According to RPBE//r2SCAN+rVV10, the reaction In (adatom) + Al (top layer) → In (top layer) + Al (adatom) (incorporation of an adatom) on clean (10-10)-oriented AlN surface (in-plane supercell area 1.23 nm²) (remark: not checked against measurements; includes a rearrangement of the surface) has an incorporation energy (negative if favourable) of 2.11 eV. At the DFT-HSE06 level, a vacancy of O in HfZrO4 (Pc) (polar orthorhombic phase, Hf and Zr in alternate (001) planes, charge -1, spin 1/2, on the O site with 2 Hf and 2 Zr at a mean 2.19 Å, about C1 symmetry, nucleus: Hf with 6 O at 2.05 to 2.21 Å, 3.26 Å from the atom with the most spin) shows a net spin on the atom (in its Voronoi cell) of 0.065 electrons, a net p spin on the atom (in its PAW sphere) of 0.001 electrons and a net d spin on the atom (in its PAW sphere) of 0.041 electrons. According to transition-state theory on RPBE//r2SCAN+rVV10, the etch step (*Si)2(*SiH)GeH + H2O(g) → (*Si)(*SiH)GeH(OH) + *SiH (H2O breaking the Ge-Si back bond) on Si0.5Ge0.5(100)-2×1 capped with one H per dimer atom (Ge site with initial d(Ge–H) = 1.54 Å and d(Ge–Si) = 2.40, 2.41, 2.44 Å, 1.22 nm² supercell) (remark: r2SCAN+rVV10 missed its lab check on barriers; one random arrangement of the alloy) has a log10 of the rate of crossing the barrier in s⁻¹ (from the gas at 1 Torr, per free site, 25 °C) of -29.3, a log10 of the rate of crossing the barrier in s⁻¹ (from the gas at 1 Torr, per free site, 250 °C) of -15.7 and a log10 of the rate of crossing the barrier in s⁻¹ (from the gas at 1 Torr, per free site, 600 °C) of -8.4. At the r2SCAN+rVV10 level, Gd-doped polar orthorhombic ZrO2 (Pca2₁) with Gd on 6.25% of cation sites and charge-compensating vacancies on 1.56% of O sites (film orientation (001), biaxial strain +1%, alloy model: one Zr30Gd2O63 SQS, domain state: single, tensor axes: 1 = long axis, 3 = P direction from the fluorite reference) (remark: not checked against measurements) shows an elastic constant C44 of 75 GPa, an elastic constant C55 of 71 GPa and an elastic constant C66 of 101 GPa. According to r2SCAN+rVV10, an initially adsorbate-free β-Si3N4(0001) surface in a rearranged configuration, with N atoms replaced at an areal density of 4.0 nm⁻², each by 3 Cl (1.50 nm² slab cell) (remark: a rebuilt layer, which a real surface needn't reach) has a mean Bader charge before the modification (surface Si bonded to 1 Cl of the added atoms) of 3.14 e, a mean Bader charge after the modification (surface Si bonded to 1 Cl of the added atoms) of 3.16 e, a mean length of the intact back bonds to N before the modification (surface Si bonded to 1 Cl of the added atoms) of 1.738 Å and a mean length of the intact back bonds to N after the modification (surface Si bonded to 1 Cl of the added atoms) of 1.727 Å. At the ωB97M-V/C-PCM//B3LYP-D4 level, the aqueous cleavage of the Si-Si bond of Si(SiH3)(CH3)(OH)-SiH3 (a cluster model of silicon with carbon) by water (alternative direct route with no adduct rather than the lowest route found, in neat water with 3 additional explicit waters) (remark: this method missed its lab check) shows a Gibbs energy barrier at 25 °C (largest rise from the reactants or any minimum reached first) of 113.5 kJ/mol. According to ωB97M-V//ωB97X-D3(BJ), gaseous MoEtCl3 (name: trichloro(ethyl)molybdenum) (remark: the singlet is spin-contaminated, so the true gap is probably about twice this) has an electronic energy of the singlet relative to the triplet of 0.35 eV. According to rev-vdW-DF2, Co2(CO)8 on unpassivated, bare Cu(111) (adsorbed as the whole molecule, 1.14 per square nanometre) (remark: the same calculation in r2SCAN+rVV10 missed its lab check; at best metastable, as a reacted form is lower in r2SCAN+rVV10) has an adsorption energy (negative if bound) of -1.00 eV. At the r2SCAN+rVV10//rev-vdW-DF2 level, cyclo[C(CH2CH3)(SiH3)CHCHCHCH] adsorbed on Ni-terminated δ-Ni2Si(100) (axes b < a < c) (remark: the same calculation in rev-vdW-DF2 missed its lab check on binding energies) shows a harmonic free energy of adsorption at 10 Pa (200 °C) of -1.98 eV, a harmonic free energy of adsorption at 10 Pa (300 °C) of -1.66 eV and a harmonic free energy of adsorption at 10 Pa (400 °C) of -1.34 eV. At the B2GP-PLYP-D3(BJ)//ωB97X-D3(BJ) level, gaseous SiOI2 (name: diiodooxosilicon) (remark: not checked against measurements) shows a vertical electron affinity of 0.78 eV, an adiabatic electron affinity of 2.14 eV and an anion vertical detachment energy of 3.01 eV. According to r2SCAN with semicore states, the 96 O atoms in low-density amorphous InGaZnO4 (4.75 g/cm³) (pristine, quenched model 8) (remark: such values missed their lab check; a learned potential made the glass) has a mean size of the quadrupole coupling C_Q of ¹⁷O (over all) of 4.45 MHz, a mean size of the quadrupole coupling C_Q of ¹⁷O (over the 74 bonded to 3 metals) of 4.91 MHz and a mean size of the quadrupole coupling C_Q of ¹⁷O (over the 22 bonded to 4 metals) of 2.91 MHz. According to transition-state theory with Eckart tunneling on ωB97M-V//ωB97X-D3(BJ), the vapor-phase oxidative addition (OA) step Rh(CH2CHCH2)(CO)2 + Si2H6 → Rh(CH2CHCH2)(SiH3)2(CO)2 (remark: this method missed its lab check on rates; may be far slower at low pressure) has a log10 of the rate constant in cm³ molecule⁻¹ s⁻¹ (100 °C, high-pressure limit) of -19.4, a log10 of the rate constant in cm³ molecule⁻¹ s⁻¹ (200 °C, high-pressure limit) of -18.4, a log10 of the rate constant in cm³ molecule⁻¹ s⁻¹ (300 °C, high-pressure limit) of -17.8 and a log10 of the rate constant in cm³ molecule⁻¹ s⁻¹ (400 °C, high-pressure limit) of -17.3. According to r2SCAN + T-matrix and Boltzmann transport, P at the N position in w-AlN (1 × 10²⁰ cm⁻³ defects in the +1 charge state, 1 unpaired electron each, excluding scattering by free carriers) (remark: this method missed its lab check on dopants that give free carriers; the defect's scattering is probably a little low; leaves out scattering by the defect's spin or reorientation) has a lattice thermal conductivity at 300 K (perpendicular to c) of 115 W/(m K) and a lattice thermal conductivity at 300 K (along c) of 108 W/(m K). According to ωB97M(2)//PBE0-D3(BJ), the gas-phase reaction SiCl3N(CH3)2 → SiCl3NCH3 + CH3 has a reaction enthalpy at 298 K of 373.4 kJ/mol. According to rev-vdW-DF2, a single O-for-Al substitution in the surface plane of CoAl(110) with mixed Al/Co termination (O shifts off the site during geometry optimization) (remark: metastable, as the impurity lies lower away from the site) has a height of O above the clean surface's top atoms of 0.43 Å, a displacement of O from the lattice site of 1.41 Å, a distance from O to the nearest Al of 1.79 Å, a distance from O to the nearest Co of 1.93 Å, a Bader charge of O of -1.22 e and a largest displacement of a host atom of 0.26 Å. According to DFT-HSE06, As on Si's site next to interstitial H in alpha-quartz SiO2 (P3221) (charge -1, spin 1/2, about C1 symmetry, nucleus: O with 1 Si at 1.58 Å and 1 As at 1.92 Å, 1.92 Å from the atom with the most spin) (remark: this charge is never the stable one) has an isotropic ¹⁷O hyperfine coupling a of -13.8 MHz, an axial ¹⁷O hyperfine coupling b (A∥ = a + 2b) of -14.4 MHz, a net spin on the atom (in its Voronoi cell) of 0.087 electrons, a net s spin on the atom (in its PAW sphere) of 0.002 electrons and a net p spin on the atom (in its PAW sphere) of 0.062 electrons. At the LAK on r2SCAN geometries level, an O atom (bonded to 2 In, 1 Ga and 1 Zn; 3.47 Å from the defect) at interstitial H (charge +1; as a hydroxyl; nearest metals Ga at 2.6 Å, In at 2.6 Å, Ga at 2.7 Å, In at 2.8 Å and In at 3.0 Å) in amorphous multicomponent oxide with In, Ga and Zn cations in a mole ratio of 2:3:1 (remark: such values missed their lab check; a learned potential made the glass) shows a quadrupole coupling C_Q of ¹⁷O of -2.65 MHz. At the DFT-r2SCAN level, an In atom (neighbours O at 2.06, 2.08, 2.19 and 2.43 Å; nearest metal Zn at 3.11 Å; 2.04 Å from the defect) with the most spin in its sphere at an O vacancy (charge +1; the missing O was bonded to 1 In and 2 Zn; nearest metals Zn at 1.9 Å, In at 2.0 Å, Zn at 2.4 Å, Zn at 2.8 Å and In at 3.4 Å) in amorphous multicomponent oxide with In, Ga and Zn cations in a mole ratio of 1:1:2 (remark: not checked against measurements; a learned potential made the glass; this method's Ga and In couplings were 30 to 70% too small in two measured radicals; the isotropic part lacks core polarization; this form is never the stable one in HSE06) shows an isotropic ¹¹⁵In hyperfine coupling of 2638 MHz, a principal ¹¹⁵In hyperfine value (smallest in size) of 2566 MHz, a principal ¹¹⁵In hyperfine value (middle in size) of 2572 MHz and a principal ¹¹⁵In hyperfine value (largest in size) of 2776 MHz. According to DFT-r2SCAN, a Ga atom (bonded to 4 O; 2.91 Å from the defect) at an O vacancy (charge +2; the missing O was bonded to 1 Ga and 2 Zn; nearest metals Ga at 2.3 Å, Zn at 2.9 Å, Ga at 2.9 Å, Zn at 2.9 Å and Ga at 3.3 Å) in amorphous Ga-Zn oxide (Ga:Zn = 5:1) (remark: such values missed their lab check; a learned potential made the glass) has a quadrupole coupling C_Q of ⁷¹Ga of 20.1 MHz and a field-gradient asymmetry η of 0.63. At the rev-vdW-DF2//r2SCAN+rVV10 level, the reaction [C4H7O]* + MoOCl4 → Cl* + [C4H7O]MoOCl3* at a full inhibitor layer of butanal (bound by butanal → C4H7O* + ½ H2; 5.9 per nm²) on pristine Mo(110) (in-plane cell area 1.54 nm²) (remark: not checked against measurements) shows a reaction energy (from the separated reactants to the adsorbed products) of 0.49 eV. At the RPBE//rev-vdW-DF2 level, the reaction Ti(C2H5)CpCl2* → Ti(C2H4)CpCl2* + H* on Al-terminated γ-TiAl(110) (remark: may include the slab's own magnetism; the barrier may be too low, as DFT didn't follow the whole path; the barrier may be far too high, as the path may not begin at the reactant's lowest pose) shows an activation barrier from the adsorbed reactant of 0.91 eV. At the r2SCAN+rVV10 level, a substrate-free ZrO2 film 8 cation layers thick, cut parallel to the (-101) plane of the monoclinic P21/c crystal (HCl adsorbed on both faces, 3 per 35 Å² on each) (remark: the same calculation in HSE06 missed its lab check; sensitive to the arrangement of H; the k-mesh can miss a band edge) shows an ionisation energy (from the bulk band edge, mean of both faces) of 8.49 eV. According to DFT-HSE06, the N–vacancy pair moving on the O sublattice in wurtzite BeO (path: the lowest for long-range travel within one plane, charge +1) (remark: not checked against measurements) has a migration barrier of 2.58 eV. According to ωB97M-V/SMD//B3LYP-D4, the third transition state in the aqueous cleavage of the Si-N bond of Si(NH2)3-N(SiH3)2 (a cluster model of silicon nitride) by NH2OH (by its O) (3 further explicit waters, etchant at 1 mol/L, associative path; at this point: Si-O forms) has a Si-N Wiberg bond order (bond to the leaving group) of 0.65, an intrinsic atomic orbital charge on the central Si of 1.70 e, an intrinsic atomic orbital charge on the leaving N of -1.33 e and a Si-O Wiberg bond order (forming bond) of 0.12. According to detailed balance with unit sticking on optB88-vdW//rev-vdW-DF2, SiCl3CH3 adsorbed on Ru(0001) (remark: the same calculation in rev-vdW-DF2 missed its lab check on binding energies) has a log10 of the desorption rate constant in s⁻¹ (200 °C) of 9.2, a log10 of the desorption rate constant in s⁻¹ (300 °C) of 10.3 and a log10 of the desorption rate constant in s⁻¹ (400 °C) of 11.1. According to rev-vdW-DF2//r2SCAN+rVV10, the reaction HF(g) → HF(surface, split or whole) on surface obtained by adsorbing 2.6 HF per nm² on the bare (101) face of anatase TiO2 (1.16 nm² slab cell) (remark: not checked against measurements) has a mean reaction energy (from zero up to this coverage) of -1.14 eV and a mean reaction energy (from 1.7 per nm² up to this coverage) of -1.17 eV. According to optB88-vdW//r2SCAN+rVV10, the reaction O-[C3H9Si]* + MoCl5 → O-MoCl4* + [C3H9Si]Cl at a full inhibitor layer of (dimethylamino)trimethylsilane (bound by SiMe3(NMe2) + H* → SiC3H9* + C2H7N; 2.8 per nm²), less one molecule per cell, on Cu2O(100) with 5.6 bridging OH per nm² (a model of copper's native oxide) (1.43 nm² cell) (remark: not checked against measurements; an unconfirmed saddle) has a transition-state energy (relative to the separated reactants) of 0.21 eV and an activation barrier (from the adsorbed state) of 2.03 eV. According to scalar-relativistic r2SCAN, an isolated neutral K–Sc atom pair (spin treatment: unrestricted, state: lowest found) has an expectation value of S² (1.8 Å apart) of 2.02, an expectation value of S² (2 Å apart) of 2.02, an expectation value of S² (2.2 Å apart) of 2.06, an expectation value of S² (2.4 Å apart) of 2.10, an expectation value of S² (2.6 Å apart) of 2.14 and an expectation value of S² (2.8 Å apart) of 2.17. At the PBE0-D3(BJ)//ωB97X-D3(BJ) level, the gas-phase dissociative electron attachment e⁻ + SiMe2(SH) → SiMe(SH)⁻ + CH3 (remark: not checked against measurements) shows a thermochemical threshold energy at 0 K of 1.69 eV. At the PBE0-D3(BJ)//ωB97X-D3(BJ) level, the BHBr⁻ + Br dissociation channel of electron attachment to an isolated BHBr2 molecule (remark: not checked against measurements) shows a thermochemical threshold energy at 0 K of 3.65 eV. At the rev-vdW-DF2 on r2SCAN+rVV10 geometries level, single Sn atom on freestanding pristine monolayer 1H-MoTe2 (remark: not checked against measurements; the top is a crossing of two electronic states; a trap on the path costs more to leave; assumes that the spin changes freely) shows a barrier to pass through the sheet from where it lands of 2.42 eV. According to DFT-r2SCAN, an O atom (bonded to 2 Ga and 1 Zn; 3.65 Å from the defect) at interstitial H (charge -1; as a hydroxyl; nearest metals Ga at 2.4 Å, Ga at 2.5 Å, Ga at 2.5 Å, Ga at 2.7 Å and In at 3.3 Å) in amorphous multicomponent oxide with In, Ga and Zn cations in a mole ratio of 1:3:2 (remark: not checked against measurements; a learned potential made the glass; it may ionize in a larger cell; metals trap two of the electrons, and in HSE06 such forms are almost never as stable as charge +1; without the cell's charged background, about 0.2 eV higher per unit of positive charge; with the core hole its sign may differ) has an initial-state O 1s binding-energy shift (relative to its element's mean in the defect-free film) of 0.08 eV and an initial-state O 1s binding-energy shift (relative to the same atom without the defect) of 0.09 eV.